First-principles data

With PBEsol ΔSCF on HSE06 geometries, we obtain for an O atom (bonded to 2 Si at 1.62 Å with an angle of 139°; 5.4 Å into the amorphous SiO2 from the interface) in a stack of model 2 of the SiO2/Si(001) interface (remark: atoms' shifts narrowly missed their lab check; one small model of the interface) a ΔBE(O 1s) vs. the amorphous SiO2 interior mean of 0.09 eV, an O 1s binding-energy shift in the initial-state approximation, referenced to the mean line inside the amorphous SiO2 layer of 0.04 eV and a final-state term of ΔE_B(O 1s) relative to the mean line inside the a-SiO2 of 0.05 eV.

With LAK ΔSCF on r2SCAN geometries, we obtain for an In atom (neighbours O at 2.08, 2.13, 2.27, 2.29 and 2.32 Å; H at 1.95 Å; nearest metal Zn at 3.18 Å; 1.95 Å from the defect) at an O vacancy holding one H (charge +1; as H on metal; the missing O was bonded to 4 In; nearest metals In at 2.1 Å, In at 2.3 Å, In at 2.3 Å, In at 2.5 Å and Ga at 3.5 Å) in amorphous mixed oxide of indium, gallium and zinc in the atomic proportions 3:1:2 (remark: not checked against measurements; a learned potential made the glass; without the cell's charged background, about 0.2 eV higher per unit of positive charge) a ΔBE(In 3d) relative to the In mean in the defect-free film of 0.29 eV.